DFT results

When the reaction Ru(EtCp)(dmpd)* + O* → Ru(dmpd)* + cyclo[C(CH2CH3)(O)CHCHCHCH]* on Ru(10-15) (dmpd: 2,4-dimethylpentadienyl) is calculated with rev-vdW-DF2 (remark: this method missed its lab check; the saddle is only one stage's, and another may be higher; a lower path, on which other bonds change too, may exist; the barrier may be far too high, as the path may not begin at the reactant's lowest pose; DFT didn't follow the whole path), the E_a relative to separately adsorbed reactants is 2.69 eV.
When the reaction O-WF5* + AlHMe2 → O-WHF4* + AlMe2F (ligand swap with a co-reactant; following O-H* + WF6 → O-WF5* + HF; the grafted W is bonded to one O of the surface) on hydroxylated α-cristobalite SiO2(101) with 4.9 single silanols per nm² (1.63 nm² cell) is calculated with transition-state theory on RPBE//r²SCAN+rVV10 (remark: not checked against measurements; the products lie above the transition state), the log rate (base 10, s⁻¹ per free site) with the gas at 1 Torr as the initial state, at 200 °C is -5.2, the log rate (base 10, s⁻¹ per free site) with the gas at 1 Torr as the initial state, at 300 °C is -4.5, the log rate (base 10, s⁻¹ per free site) with the gas at 1 Torr as the initial state, at 400 °C is -3.9, the log10 of the rate constant in s⁻¹ from the adsorbed state at 100 °C is 1.0, the log10 of the rate constant in s⁻¹ from the adsorbed state at 200 °C is 3.3 and the log10 of the rate constant in s⁻¹ from the adsorbed state at 300 °C is 4.9.
We ran DD-RSH-CAM on the Sn_Y defect in yttrium aluminum garnet (Y3Al5O12) (remark: the host's gap may be too wide; this method missed its lab check) and found that its (+/-) defect level above the top of the valence band is 5.12 eV and its (+/-) defect level below the bottom of the conduction band is 2.96 eV.
We ran LC-ωPBE-D3(BJ)/SMD//B3LYP-D4 on Si–N bond cleavage in the silicon nitride cluster model Si(OH)3-NH2 by F⁻ with NH4⁺ in aqueous solution (3 further explicit waters, etchant at 1 mol/L, its parts already together, associative path) (remark: this method missed its lab check) and found that its ΔG_RC relative to isolated reactants (T = 25 °C) is 23.9 kJ mol⁻¹, its Gibbs free energy of the first transition state (Si-F bond formation and H transfer) relative to the separated reactants at 25 °C is 44.9 kJ mol⁻¹, its G_rel of the intermediate (adduct, 25 °C, separated reactants as reference) is -13.2 kJ mol⁻¹, its G_rel(TS2) at 25 °C (Si–N bond rupture, isolated reactants = 0) is 7.9 kJ mol⁻¹ and its free energy of the product complex with respect to the isolated reactants at 25 °C is -13.8 kJ mol⁻¹.
We ran r²SCAN on near-interface C_O with added H in a-SiO2/a-InGaZnO4 (model 2) (1.7 Å into the amorphous SiO2 from interface 1) (remark: one site in one model; this method missed its lab check) and found that its C–H bond length in charge state +1 is 1.099 Å, its harmonic C-H stretch wavenumber, charge state +1 is 2986 cm^-1, its anharmonic ν(C-H), q = +1 is 2860 cm^-1, its harmonic C-D stretch wavenumber at charge state +1 is 2192 cm^-1 and its anharmonic C-D LVM wavenumber, q = +1 is 2124 cm^-1.
We ran RPBE ΔSCF on r²SCAN+rVV10 geometries on a C atom (bonded to 3 H and Zn; one of 2 alike) of intact adsorbed ZnMe2 on bare NiAl(110) (coverage 1.08 per nm²) (remark: its lab check passed, but had no case like this; at best metastable, as a reacted form is lower) and found that its C 1s BE (vs. E_F, one-point calibration to experiment) is 282.88 eV.
When the dissociation of [Sn(OH)3(H2O)3]⁺ into [Sn(OH)4(H2O)2] and H⁺ in aqueous solution is calculated with PBE0-D3(BJ)/SMD//B3LYP-D4 with no outer waters and a literature proton hydration energy (remark: the same calculation in ωB97M-V/SMD missed its lab check; the method's mean absolute error on like measurements is 4.1 log units), the pK_a at 25 °C is 1.5.
When H interstitial in low-density amorphous InGaZnO4 (5.24 g/cm³) (168-atom sample no. 7) is calculated with HSE06 (relaxed in HSE06) + transition-state theory with r²SCAN prefactors (remark: a learned potential made the glass; the activation energy is too high, to judge by measurements), the log10 defect diffusivity (cm²/s), 100 °C, E_F at conduction band minimum, trapping at q = -1 is -17.1, the log10 defect diffusivity (cm²/s), 200 °C, E_F at conduction band minimum, trapping at q = -1 is -13.8, the log10 defect diffusivity (cm²/s), 300 °C, E_F at conduction band minimum, trapping at q = -1 is -11.8 and the log10 defect diffusivity (cm²/s), 400 °C, E_F at conduction band minimum, trapping at q = -1 is -10.4.
When the reaction Rh(EtCp)* + H* → Rh* + EtCpH* on Rh(211) (EtCpH: 1-ethylcyclopentadiene) is calculated with r²SCAN+rVV10//rev-vdW-DF2 (remark: the same calculation in rev-vdW-DF2 missed its lab check; the saddle is only one stage's, and another may be higher; DFT didn't follow the whole path; the saddle is mainly another motion than the bond's breaking; the slab's lower magnetic state isn't used), the E_a relative to separately adsorbed reactants is 1.19 eV.
We ran harmonic transition-state theory on r²SCAN+rVV10//rev-vdW-DF2 on the reaction Ta(C2H4)F4* → TaF4* + C2H4* on Al-terminated Al3Ta(110) (remark: the same calculation in rev-vdW-DF2 missed its lab check on barriers) and found that its log10 of the forward rate coefficient in s⁻¹ at 200 °C is 4.4, its log10 of the forward rate coefficient in s⁻¹ at 300 °C is 6.1, its log10 of the forward rate coefficient in s⁻¹ at 400 °C is 7.4 and its log₁₀(k_−1/s⁻¹), reverse step, per site with θ = 1 for each reacting adsorbate, T = 300 °C is 10.8.
When a surface Al atom (bonded to 5 O, and to N of the adsorbate; 2.0 Å below the adsorbate-free surface's top heavy atom) beside intact adsorbed aniline on amorphous Al2O3 with 7.2 OH groups/nm² (coverage 0.90 per nm²) is calculated with r²SCAN on r²SCAN+rVV10 geometries (remark: one small patch, and a learned potential made the glass; the surface is metastable, as it has a lower form), the ground-state Bader charge of Al is 2.51 e and the Bader charge on Al in the core-hole state, including the charge of the hole is 2.93 e.
We ran PBE0-D3(BJ) on the gas-phase reaction Si(iPr)(NMe2)3 → Si(NMe2)3 + iPr and found that its bond dissociation enthalpy, ΔH_298 is 331.3 kJ mol⁻¹ and its reaction entropy ΔS_r (298 K, 1 bar) is 228 J/(mol K).
We ran HSE06-D3(BJ)//r²SCAN+rVV10 on the reaction [C6H5N]H* + HfCl4 → [C6H5N]HfCl3* + HCl at a full inhibitor layer of aniline (bound by aniline + OH* → C6H6N* + H2O; 2.3 per nm²) on hydroxylated monoclinic ZrO2(-111), with 4.5 bridging OH per nm² (1.33 nm² cell) (remark: not checked against measurements) and found that its overall reaction energy, separated reactants to separated products is -1.27 eV.
We ran RPBE on rescaled rev-vdW-DF2 geometries on Ru in place of one Si atom 2.3 Å below the Mo/Si-terminated tetragonal MoSi2(110) surface (remark: the same calculation in rev-vdW-DF2 missed its lab check on pure metals) and found that its substitutional energy of Ru at the Si site (μ_Ru and μ_Si from the pure solids) is 2.30 eV and its solute segregation energy (zero at the corresponding site 4.5 Å deep, negative where this site is more stable) is -0.77 eV.
When gaseous SnS (name: tin monosulfide) is calculated with ωB97M-V//ωB97X-D3(BJ), the S 3p weight in the hole orbital created by vertical ionization is 78 %, the Sn 5p weight in the hole orbital created by vertical ionization is 20 % and the rms radius of the hole orbital for vertical ionization is 1.5 Å.
We ran ωB97M-V//ωB97X-D3(BJ) on the gas-phase dissociative electron attachment e⁻ + InCl(NMe2)2 → InCl(NMe2) + NMe2⁻ (remark: not checked against measurements) and found that its thermochemical threshold at 0 K is 1.74 eV.
We ran HSE06-D3//r²SCAN+rVV10 on atomic H adsorbed on amorphous Si2N2O with 1.7 NH2, 3.4 OH and 3.4 NH per nm² (coverage 0.85 per nm²) (remark: not checked against measurements; one small patch, and a learned potential made the glass; the surface is metastable, as it has a lower form) and found that its energy of adsorption, negative when adsorption is favorable is -0.05 eV and its adsorption energy per half H2 molecule consumed, free H2 as reference is 2.22 eV.
When wz-GaN:Ca,Hf with 12.5% Ca and 12.5% Hf as percentages of all cation sites (stress-free, one quasi-random Ga36Ca6Hf6N48 cell) is calculated with r²SCAN (remark: not checked against measurements), the basal-plane static dielectric constant at fixed strain is 10.78 and the c-axis static dielectric constant, strain-clamped is 12.68.
When Cu substituting for Sc at the coincidence interface of Al3Sc(111) with two sheets of graphene (one solute atom per 0.87 nm², matched at 3:16 surface cells, rotated by 30°, graphene strained by 1.8% and 1.8%) is calculated with rev-vdW-DF2 (remark: the same calculation in r2SCAN missed its lab check; an idealized interface, with no sites tried inside the graphene), the Rice-Wang change in work of separation per solute atom, solute on the Al3Sc fracture surface (negative if embrittling) is 0.00 eV.
We ran RPBE on rescaled r²SCAN geometries on an added carbon atom in amorphous WSi2 (in one cell, at the most stable site, with nearby atoms Si 1.96, W 2.07, W 2.09, W 2.11, W 2.11 Å away, without zero-point energy) (remark: not checked against measurements; a learned potential made the glass) and found that its solution energy at the most stable site (per atom, from diamond) is 0.28 eV.
When the dissociative (e,2e) reaction of gas-phase SiF3I leading to neutral SiF3 and the I⁺ ion is calculated with PBE0-D3(BJ)//ωB97X-D3(BJ) (remark: not checked against measurements), the thermochemical threshold at 0 K is 13.70 eV.
We ran HSE06 on r²SCAN geometries on a Ga atom (bonded to 4 O; 3.48 Å from the defect) at an O vacancy holding two H (charge +2; as one H on metal and a hydroxyl; the missing O was bonded to 1 In, 1 Ga and 2 Zn; nearest metals Zn at 1.7 Å, Ga at 2.0 Å, Zn at 2.1 Å, In at 3.0 Å and Ga at 3.4 Å) in amorphous phase of In-Ga-Zn-O with 3:1:2 cation stoichiometry (remark: such values missed their lab check; a learned potential made the glass; includes a lasting rearrangement of the glass) and found that its ⁷¹Ga quadrupolar coupling constant C_Q is 23.9 MHz.
We ran rev-vdW-DF2 on MoBr2(ads) on Mo5Si3(110) with Si termination and found that its shortest Mo–Si bond length between adsorbate and surface is 2.37 Å, its nearest-neighbour distance from adsorbate Mo to surface Mo is 2.81 Å, its shortest Br–Mo bond length between adsorbate and surface is 2.65 Å and its longest intra-adsorbate Mo-Br bond length is 2.70 Å.
We ran PBEsol + Boltzmann transport with a constant mean free path on BaAg2Sn2 (I4/mmm, No. 139) (r2SCAN structure) (remark: not checked against measurements) and found that its transverse orbital magnetoresistance Δρ/ρ at Bλ = 100 T nm (averaged over three axes) is 0.89 %, its transverse orbital magnetoresistance Δρ/ρ at Bλ = 1000 T nm (averaged over three axes) is 27 %, its longitudinal orbital MR (three-axis average, field × mean free path = 100 T nm) is 0.26 % and its longitudinal orbital MR (three-axis average, field × mean free path = 1000 T nm) is 8.9 %.
When the gas-phase reaction ZnClBr → ZnCl + Br is calculated with PBE0-D3(BJ), the bond dissociation enthalpy, ΔH_298 is 370.1 kJ mol⁻¹ and the reaction entropy ΔS_r (298 K, 1 bar) is 129 J/(mol K).
We ran r²SCAN+rVV10 on one Nb atom on substrate-free graphene with a V_6 hole (one C6 ring removed) and one F attached to each of its 6 rim atoms (at the transition state for passing through) and found that its energy penalty for distorting the sheet is 2.29 eV.
When the reaction Mo(C4H6)(CO)(g) + e⁻ → Mo(C4H6)(g) + CO⁺(g) + 2e⁻ (ligand: butadiene) is calculated with B2GP-PLYP-D3(BJ)//ωB97X-D3(BJ) (remark: not checked against measurements; a ground state's spin is unsure), the thermochemical threshold at 0 K is 16.41 eV.
When trimethylaluminium adsorbed on bare W(110) surface (1.13 nm² cell) is calculated with transition-state theory on r²SCAN+rVV10, the activation energy for molecular desorption from the Arrhenius equation at 250 °C is 2.24 eV, the log10(A_des / s⁻¹) for molecular desorption at 250 °C is 19.8, the log10[k_des,mol (s⁻¹)] at 150 °C is -6.9, the log10[k_des,mol (s⁻¹)] at 250 °C is -1.7, the log10[k_des,mol (s⁻¹)] at 350 °C is 1.7 and the log10[k_des,mol (s⁻¹)] at 450 °C is 4.2.
When the bond-breaking step that turns adsorbed CH3OH into adsorbed CH2OH plus hydrogen adatom on Al/Sc-terminated Al3Sc(111) is calculated with harmonic transition-state theory on r²SCAN+rVV10//rev-vdW-DF2 (remark: the same calculation in rev-vdW-DF2 missed its lab check on barriers), the log10 of the forward rate coefficient in s⁻¹ at 200 °C is -2.8, the log10 of the forward rate coefficient in s⁻¹ at 300 °C is -0.2, the log10 of the forward rate coefficient in s⁻¹ at 400 °C is 1.7, the log₁₀(k_−1/s⁻¹), reverse step, per site with θ = 1 for each reacting adsorbate, T = 300 °C is 0.6 and the log10 of the reactive uptake coefficient per gas-surface collision at T = 300 °C is -7.7.
When an isolated 1 nm thick (110) slab of cobalt aluminide (CoAl) (Pm-3m, No. 221) (5 atomic layers) is calculated with PBEsol, the N(E_F) is 0.618 states/(eV atom).
When the gas-phase reaction BMe2(Me-amd) → BMe2 + Me-amd (Me-amd: N,N'-dimethylacetamidinato) is calculated with PBE0-D3(BJ), the d_reactant(B-N), leaving ligand is 1.608 Å, the total Mayer-Wiberg bond order to the leaving ligand is 1.47, the Bader fragment charge of the leaving ligand before dissociation is -0.71 e and the D_e (frozen fragment geometries) is 621 kJ mol⁻¹.
When an extra Co atom in amorphous Si3N4 (charge 0, mean over cells) is calculated with HSE06 on r²SCAN geometries (remark: not checked against measurements; a learned potential made the glass; charge or spin leaves the guest in some cells; the guest binds to a flaw of the glass in some cells; an electronic state is unsure; a lower path may be missing), the migration barrier over 10 Å from the lowest-energy site is 2.76 eV.